Computed values

Formula & System & Functional & Remark & Computed band gap [eV] \\
\hline
perovskite-type BaZrO3 with 2 La and 1 vacancy, both on the Ba sublattice, per 8 formula units & unstressed, most stable arrangement identified, Pm space group & DD-PBE0 on r²SCAN+rVV10 geometries & not checked against measurements & 5.40 \\